First-principles data

When a (100)-oriented surface of Sc5SiTe4 [I4/m] (4.5 Å thick film) is calculated with HSE12s, the density of states N(E) averaged over approximately E_F ± 0.2 eV is 0.437 states/eV per atom.
We ran rev-vdW-DF2 on the (11-20) surface of Pd2InGa [P63/mmc] (8.3 Å film) and found that its density of states N(E) averaged over approximately E_F ± 0.2 eV is 0.416 states/eV per atom.
When a (0001)-oriented surface of V2WMo2 [R-3m] (17.7 Å thick film) is calculated with DFT-r2SCAN, the density of states N(E) averaged over approximately E_F ± 0.2 eV is 0.712 states/eV per atom.
We ran r2SCAN+SOC on a (100)-oriented surface of BaAuSn3 [I4mm] (7.5 Å thick film) (remark: doubtful) and found that its density of states N(E) averaged over approximately E_F ± 0.2 eV is 0.486 states/eV per atom.
When the (110) surface of MnFe5Ni4 [P4mm] (6.9 Å film) is calculated with SOGGA (remark: doubtful: the run may have ended in a false, metastable or unconverged electronic or spin state), the density of states N(E) averaged over approximately E_F ± 0.2 eV is 1.139 states/eV per atom and the electron spin polarization in an energy window around E_F is -41.81 %.
We ran DFT-HSE06 on a (0001)-oriented surface of Au6Zn8Ga [R-3] (10.7 Å thick film) and found that its density of states N(E) averaged over approximately E_F ± 0.2 eV is 0.311 states/eV per atom.
We ran DFT-HSE06 on a (001)-oriented surface of YPt4Ge [Pmma] (20.5 Å thick film) and found that its density of states N(E) averaged over approximately E_F ± 0.2 eV is 0.259 states/eV per atom.
When a (11-20)-oriented surface of ScPd2AgGa2 [P-3m1] (8.8 Å thick film) is calculated with OFR2, the density of states N(E) averaged over approximately E_F ± 0.2 eV is 0.478 states/eV per atom.
When the (10-10) surface of Y4AuCu2Zn [R-3m] (4.3 Å film) is calculated with DFT-HSE06, the density of states N(E) averaged over approximately E_F ± 0.2 eV is 0.969 states/eV per atom.
We ran LDA+SOC on a (100)-oriented surface of MnPt2Cu6 [C2/m] (5.3 Å thick film) (remark: not the ground state) and found that its density of states N(E) averaged over approximately E_F ± 0.2 eV is 0.478 states/eV per atom, its maximum atom-resolved spin moment is 3.381 μB and its maximum absolute local orbital moment is 0.033 μB.
When a (100)-oriented surface of Sr2O5I [C2] (4.5 Å thick film) is calculated with DFT-PBEsol, the density of states N(E) averaged over approximately E_F ± 0.2 eV is 0.340 states/eV per atom.
We ran rev-vdW-DF2 on the (100) surface of Ni2InSn2 [Pmmn] (8.8 Å film) and found that its density of states N(E) averaged over approximately E_F ± 0.2 eV is 0.458 states/eV per atom.
When Sc3CoIn2 [P4/mmm] is calculated with r2SCAN+rVV10, the density of states N(E) averaged over approximately E_F ± 0.2 eV is 0.301 states/eV per atom, the electron spin polarization in an energy window around E_F is 10.96 % and the maximum atom-resolved spin moment is 1.588 μB.
When a (001)-oriented surface of YZn3 [Pnma] (14.9 Å thick film) is calculated with DFT (LDA), the density of states N(E) averaged over approximately E_F ± 0.2 eV is 0.622 states/eV per atom.
When the (11-20) surface of Hf2ZrNbN3 [R3m] (6.3 Å film) is calculated with DFT-PBEsol, the density of states N(E) averaged over approximately E_F ± 0.2 eV is 0.606 states/eV per atom.
When a (110)-oriented surface of TaWCr2 [Fm-3m] (4.3 Å thick film) is calculated with HSE03+SOC, the density of states N(E) averaged over approximately E_F ± 0.2 eV is 0.718 states/eV per atom.
When a (100)-oriented surface of HfTi2C [Cmmm] (6.9 Å thick film) is calculated with DFT-r2SCAN, the density of states N(E) averaged over approximately E_F ± 0.2 eV is 1.019 states/eV per atom.
We ran DFT (LDA) on a (001)-oriented surface of Cs4CaF5 [I4/m] (9.0 Å thick film) and found that its density of states N(E) averaged over approximately E_F ± 0.2 eV is 0.224 states/eV per atom.
When a (001)-oriented surface of Mg2YAu [Cmcm] (12.0 Å thick film) is calculated with DFT-PBEsol, the density of states N(E) averaged over approximately E_F ± 0.2 eV is 0.693 states/eV per atom.
When a (100)-oriented surface of Gd2Au2Sn [P4/mbm] (3.9 Å thick film) is calculated with DFT-PBEsol (remark: doubtful), the density of states N(E) averaged over approximately E_F ± 0.2 eV is 1.550 states/eV per atom.
When a (100)-oriented surface of Cr3Rh4 [I4/mmm] (6.6 Å thick film) is calculated with r2SCAN+rVV10 (remark: doubtful: the cells may be in different spin or electronic states, so their differences needn't come from the stated change), the density of states N(E) averaged over approximately E_F ± 0.2 eV is 1.103 states/eV per atom.
We ran DFT-PBEsol on a (10-10)-oriented surface of Ca2LaGa6 [P6/mmm] (6.4 Å thick film) and found that its density of states N(E) averaged over approximately E_F ± 0.2 eV is 0.913 states/eV per atom.
When MgTiAu4 [P4/mmm] is calculated with DFT-r2SCAN, the density of states N(E) averaged over approximately E_F ± 0.2 eV is 0.605 states/eV per atom.
When the (11-20) surface of Sc4NiCu2Ga [R-3m] (4.5 Å film) is calculated with r2SCAN+rVV10, the density of states N(E) averaged over approximately E_F ± 0.2 eV is 0.954 states/eV per atom.